Crystal	Symmetry	Case	Method	Remark	Net spin on the atom (in its Voronoi cell) [electrons]
diamond cubic Si	Fd-3m	Sn on Si's site next to interstitial F, charge 0, spin 1/2, about Cs symmetry, nucleus: Si with 3 Si at 2.33 to 2.34 Å and 1 Sn at 2.51 Å, 2.51 Å from the atom with the most spin, mean of 2 alike	r2SCAN on HSE06 geometries	this charge is never the stable one; probably depends on the cell's size	0.039
β-CSi	-	carbon vacancy (VC), 3C polytype, charge +1, spin 1/2, about Cs symmetry, nucleus: Si with 4 C at 1.87 to 1.88 Å, 4.5 Å from the atom with the most spin, mean of 4 alike	DD-PBE0 on HSE06 geometries	-	0.004